formula	system	theory	remark	result
chd adsorbed on Mo(110) precovered with 10.7 H per nm²	1.12 nm² cell, chd: 1,3-cyclohexadiene	rev-vdW-DF2	-	adsorbate net charge from Bader charge analysis -0.86 e; change in surface work function after adsorption -0.88 eV; top harmonic vibrational frequency of the adsorbed species 2989 cm-1
gas-phase ion-pair formation e⁻ + MoCp2Br2 → MoCp2Br⁺ + Br⁻ + e⁻	-	B2GP-PLYP-D3(BJ)//ωB97X-D3(BJ)	not checked against measurements; a ground state's spin is unsure	minimum energy thermochemically required for the reaction at 0 K 5.47 eV
layered hexagonal (held flat) AlN with B on 16.7% of the cation sites	clamped to the wurtzite phase's (0001) plane at +2% biaxial strain, one quasi-random Al40B8N48 cell	r²SCAN	the same calculation in HSE06 missed its lab check	computed band-gap energy (counting any defect levels) 3.9 eV
gaseous B(OH)2	name: dihydroxoboron	binary-encounter-Bethe (BEB) theory on Hartree-Fock orbitals with an ωB97M-V threshold	not checked against measurements	electron-impact total ionization cross section (TICS) at 10 eV 0.158 Å²; electron-impact total ionization cross section (TICS) at 12 eV 0.346 Å²; electron-impact total ionization cross section (TICS) at 15 eV 0.617 Å²; electron-impact total ionization cross section (TICS) at 20 eV 1.44 Å²; electron-impact total ionization cross section (TICS) at 30 eV 3.03 Å²; electron-impact total ionization cross section (TICS) at 50 eV 4.56 Å²